Computed values

HSE06 on r2SCAN+rVV10 geometries run on Pbcn-Hf0.5Zr0.5O2 containing 6.25 at.% Gd (cation basis) and 3.12 at.% F (anion basis), σ = 0, single SQS configuration, Hf15Zr15Gd2O62F2 (remark: not checked against measurements) finished: energy above the polar orthorhombic phase (Pca2_1) = 29.4 meV per formula unit
r²SCAN run on P42/nmc-phase Hf0.5Zr0.5O2 whose cation sites are 3.12% Co and whose O sites are 1.56% vacant, the vacancies compensating the dopant, σ = 0, single SQS configuration, Zr16Hf15CoO63 (remark: the same calculation in r2SCAN+rVV10 missed its lab check) finished: energy above the polar orthorhombic phase (Pca2_1) = 40.3 meV per formula unit
GGA-PBEsol run on vacancy-compensated Ba-doped Hf0.5Zr0.5O2 (monoclinic, P21/c) with 9.38% Ba on cation sites and 4.69% vacancies on O sites, σ = 0, single SQS configuration, Zr15Hf14Ba3O61 (remark: not checked against measurements; a more distorted form of the stress-free polar phase is lower) finished: energy above the polar orthorhombic phase (Pca2_1) = -32.0 meV per formula unit
r²SCAN run on antipolar Pbca Hf0.5Zr0.5O2 co-doped with 12.5% Al and 6.25% Ce on the cation sublattice and charge-compensated by 3.12% vacancies on the O sublattice, σ = 0, single SQS configuration, Hf13Zr13Al4Ce2O62 (remark: not checked against measurements) finished: energy above the polar orthorhombic phase (Pca2_1) = 6.0 meV per formula unit
LDA run on Ce:HfO2 in the antipolar Pbca phase, 9.38 cation% Ce, σ = 0, single SQS configuration, Hf29Ce3O64 (remark: not checked against measurements) finished: energy above the polar orthorhombic phase (Pca2_1) = -12.2 meV per formula unit
GGA-PBEsol run on antipolar orthorhombic (Pbca) ZrO2 with Y on 12.5% of the cation sites and Mo on 6.25% of the cation sites, stress-free, one quasi-random Zr26Y4Mo2O64 cell (remark: not checked against measurements) finished: energy above the polar orthorhombic phase (Pca2_1) = -2.0 meV per formula unit
GGA-PBEsol run on Hf0.5Zr0.5O2 in the orthorhombic Pbcn structure with 3.12% Ge substitution on the cation sublattice, σ = 0, single SQS configuration, Zr16Hf15GeO64 (remark: not checked against measurements) finished: energy above the polar orthorhombic phase (Pca2_1) = 69.3 meV per formula unit
r²SCAN run on m-HfO2 (space group P21/c) with substitutional Y at 3.12% of cation sites and F at 1.56% of anion sites, σ = 0, single SQS configuration, Hf31YO63F (remark: not checked against measurements) finished: energy above the polar orthorhombic phase (Pca2_1) = -58.0 meV per formula unit
LDA run on tetragonal ZrO2 in P42/nmc with Y at 6.25% and Ti at 3.12% of the cation sites and O vacancies at 1.56% of the O sites for charge neutrality, σ = 0, single SQS configuration, Zr29Y2TiO63 (remark: the same calculation in r2SCAN+rVV10 missed its lab check) finished: energy above the polar orthorhombic phase (Pca2_1) = -31.3 meV per formula unit
GGA-PBEsol run on Y-doped m-HfO2 (space group P21/c), 6.25 cat.% Y, with 1.56% compensating and 1.56% uncompensated vacancies on the O sites, σ = 0, single SQS configuration, Hf30Y2O62 (remark: not checked against measurements) finished: energy above the polar orthorhombic phase (Pca2_1) = -44.7 meV per formula unit
r2SCAN+rVV10 run on antipolar orthorhombic (Pbca) ZrO2 with La on 3.12% of the cation sites, Y on 3.12% of the cation sites and compensating vacancies on 1.56% of the O sites, stress-free, one quasi-random Zr30LaYO63 cell (remark: not checked against measurements) finished: energy above the polar orthorhombic phase (Pca2_1) = -12.1 meV per formula unit
r2SCAN+rVV10 run on orthorhombic antipolar ZrO2 (space group No. 61, Pbca) containing gallium on 3.12% and tantalum on 3.12% of its cation sites, σ = 0, single SQS configuration, Zr30GaTaO64 (remark: not checked against measurements) finished: energy above the polar orthorhombic phase (Pca2_1) = -9.1 meV per formula unit
r²SCAN run on antipolar orthorhombic (Pbca) HfO2 doped with 6.25 cat.% Y, charge-compensated by oxygen vacancies on 1.56% of the O sites, σ = 0, single SQS configuration, Hf30Y2O63 (remark: not checked against measurements) finished: energy above the polar orthorhombic phase (Pca2_1) = -11.8 meV per formula unit
r²SCAN run on charge-compensated Lu-doped HfO2, space group Pbcn (No. 60), 6.25% cation-site doping, 1.56% of O sites vacant, σ = 0, single SQS configuration, Hf30Lu2O63 (remark: not checked against measurements) finished: energy above the polar orthorhombic phase (Pca2_1) = 47.0 meV per formula unit
r2SCAN+rVV10 run on Ce-doped t-Hf0.5Zr0.5O2 (P42/nmc, 12.5% Ce on cation sites), σ = 0, single SQS configuration, Hf14Zr14Ce4O64 (remark: this method missed its lab check) finished: energy above the polar orthorhombic phase (Pca2_1) = 30.6 meV per formula unit
r²SCAN run on antipolar orthorhombic (Pbca) Hf0.5Zr0.5O2 doped with 6.25 cat.% Sr, charge-compensated by oxygen vacancies on 3.12% of the O sites, σ = 0, single SQS configuration, Hf15Zr15Sr2O62 (remark: not checked against measurements) finished: energy above the polar orthorhombic phase (Pca2_1) = -19.6 meV per formula unit
GGA-PBEsol run on P21/c ZrO2 co-doped with 6.25% La and 3.12% Si on the cation sublattice, charge-compensated by vacancies on 1.56% of O sites, σ = 0, single SQS configuration, Zr29La2SiO63 (remark: not checked against measurements; the monoclinic phase is strongly distorted) finished: energy above the polar orthorhombic phase (Pca2_1) = -31.3 meV per formula unit
r2SCAN+rVV10 run on P21/c HfO2 co-doped with 6.25% Al and 3.12% Si on the cation sublattice, charge-compensated by vacancies on 1.56% of O sites, σ = 0, single SQS configuration, Hf29Al2SiO63 (remark: not checked against measurements) finished: energy above the polar orthorhombic phase (Pca2_1) = -32.9 meV per formula unit
LDA run on antipolar orthorhombic (Pbca) HfO2 doped with 6.25 cat.% Sr, charge-compensated by oxygen vacancies on 3.12% of the O sites, σ = 0, single SQS configuration, Hf30Sr2O62 (remark: not checked against measurements) finished: energy above the polar orthorhombic phase (Pca2_1) = -24.3 meV per formula unit
r²SCAN run on P21/c monoclinic phase of ZrO2 with Sc dopants on 6.25% of cation sites and Ta co-dopants on 6.25%, σ = 0, single SQS configuration, Zr28Sc2Ta2O64 (remark: not checked against measurements) finished: energy above the polar orthorhombic phase (Pca2_1) = -51.3 meV per formula unit
HSE06 on r2SCAN+rVV10 geometries run on antipolar orthorhombic (Pbca) ZrO2 with Sb on 12.5% of the cation sites and compensating vacancies on 3.12% of the O sites, stress-free, one quasi-random Zr28Sb4O62 cell (remark: not checked against measurements) finished: energy above the polar orthorhombic phase (Pca2_1) = 26.0 meV per formula unit
HSE06 on r2SCAN+rVV10 geometries run on m-HfO2 (space group P21/c) with substitutional Sc at 12.5% of cation sites and F at 6.25% of anion sites, σ = 0, single SQS configuration, Hf28Sc4O60F4 (remark: not checked against measurements) finished: energy above the polar orthorhombic phase (Pca2_1) = -69.4 meV per formula unit
r2SCAN+rVV10 run on Si:Hf0.5Zr0.5O2 in the antipolar Pbca phase, 3.12 cation% Si, σ = 0, single SQS configuration, Zr16Hf15SiO64 (remark: not checked against measurements) finished: energy above the polar orthorhombic phase (Pca2_1) = -0.6 meV per formula unit
HSE06 on r2SCAN+rVV10 geometries run on Hf0.5Zr0.5O2:Al,F (antipolar Pbca, Al = 12.5% of cations, F = 6.25% of anions), σ = 0, single SQS configuration, Hf14Zr14Al4O60F4 (remark: not checked against measurements; a more distorted form of the stress-free polar phase is lower) finished: energy above the polar orthorhombic phase (Pca2_1) = 21.1 meV per formula unit